1. 4H-silicon carbide, Ti_i center, M_tot = 1 μ_B at q = +3, M_tot = 2 μ_B at q = +2: DFT-HSE06 (remark: such values missed their lab check) luminescence band width at 0 K for capture of an electron by the defect with charge +3 0.40 eV
2. beta-Ga2O3 [C2/m], Te on O's site, on the O site with 3 Ga neighbours at a mean 1.91 Å, net spin 1 μB at charge +3 and 0 μB at charge +2: DFT-r2SCAN (remark: one charge is never the lowest (negative U); such values missed their lab check) luminescence band width at 0 K for capture of an electron by the defect with charge +3 0.45 eV